First-principles data

Calculations on the gas-phase reaction Nb(NEtMe)5 → Nb(NHMe)(NEtMe)4 + C2H4 with PBE0-D3(BJ) (remark: not checked against measurements) yield an activation enthalpy at 298 K (one step) of 282.2 kJ/mol and an activation entropy at 298 K and 1 bar (one step) of 6 J/(mol K).

With HSE06-D3(BJ)//r²SCAN+rVV10 with a ωB97M-V cluster correction, we obtain for the reaction AsH3(g) + Cl* → AsH2* + HCl(g) (exchange with a surface group; the two bonds swap partners) at a surface Ge atom next to Si on Cl-terminated Si(001)-(2×1) (cell area 2.36 nm²) (remark: not checked against measurements; includes a rearrangement after desorption) an overall barrier (largest rise from any state to a later one, desorption included) of 0.95 eV.